First-principles data

According to r²SCAN+rVV10, CrSBr (Pmmn) (evaluated at temperature T = 600 K) has an a-axis lattice thermal conductivity of a single 100 nm grain of 7.0 W/(m·K), a lattice thermal conductivity along the b axis within a single 100 nm grain of 3.8 W/(m·K) and a grain-interior phonon thermal conductivity parallel to c at 100 nm grain size of 0.38 W/(m·K).
At the r²SCAN+U level, MnCr(PO4)2 (P21/m) (evaluated at temperature T = 600 K) shows an a-axis lattice thermal conductivity of a single 100 nm grain of 3.6 W/(m·K), a lattice thermal conductivity along the b axis within a single 100 nm grain of 3.9 W/(m·K) and a grain-interior phonon thermal conductivity parallel to c at 100 nm grain size of 3.5 W/(m·K).
At the r²SCAN+U level, MgFeRhO4 (P4122) (at 600 K) shows an a-axis lattice thermal conductivity of a single 100 nm grain of 6.0 W/(m·K), a lattice thermal conductivity along the b axis within a single 100 nm grain of 6.0 W/(m·K) and a grain-interior phonon thermal conductivity parallel to c at 100 nm grain size of 6.6 W/(m·K).
According to r2SCAN, Mg2Cr3TiS8 (magnesium chromium titanium sulfide) (R-3m) (evaluated at temperature T = 300 K) has an a-axis lattice thermal conductivity of a single 100 nm grain of 6.3 W/(m·K), a lattice thermal conductivity along the b axis within a single 100 nm grain of 6.3 W/(m·K) and a grain-interior phonon thermal conductivity parallel to c at 100 nm grain size of 5.9 W/(m·K).
At the r2SCAN level, MgZn2O3 (magnesium zinc oxide) (Imm2) (evaluated at temperature T = 600 K) shows an a-axis lattice thermal conductivity of a single 100 nm grain of 12 W/(m·K), a lattice thermal conductivity along the b axis within a single 100 nm grain of 7.7 W/(m·K) and a grain-interior phonon thermal conductivity parallel to c at 100 nm grain size of 8.2 W/(m·K).
According to r2SCAN, Ba2(BO3)Br (P-3m1) (evaluated at temperature T = 600 K) has an a-axis lattice thermal conductivity of a single 100 nm grain of 1.0 W/(m·K), a lattice thermal conductivity along the b axis within a single 100 nm grain of 1.0 W/(m·K) and a grain-interior phonon thermal conductivity parallel to c at 100 nm grain size of 0.49 W/(m·K).
At the r²SCAN+rVV10 level, GeSiTe3 (P-31m) (at 600 K) (remark: metallic, and in good metals electrons carry most of the heat; the lattice part leaves out scattering by electrons, so may be too high) shows an a-axis lattice thermal conductivity of a single 100 nm grain of 1.3 W/(m·K), a lattice thermal conductivity along the b axis within a single 100 nm grain of 1.3 W/(m·K) and a grain-interior phonon thermal conductivity parallel to c at 100 nm grain size of 0.39 W/(m·K).
At the r2SCAN level, La3(TeO6)(BO3) (P63) (at 300 K) shows an a-axis lattice thermal conductivity of a single 100 nm grain of 1.7 W/(m·K), a lattice thermal conductivity along the b axis within a single 100 nm grain of 1.7 W/(m·K) and a grain-interior phonon thermal conductivity parallel to c at 100 nm grain size of 2.4 W/(m·K).